Stillinger-Weber (force field) predicts that Zn3Se2Te [Imm2] has a GH of 33.11 GPa, a Young's modulus (Voigt–Reuss–Hill average) of 86.54 GPa, a Poisson's ratio (Hill) of 0.307, an aggregate compressional wave velocity VP of 4.695 km/s, a vt (polycrystal) of 2.479 km/s and a Debye temperature from elastic wave velocities of 283.2 K.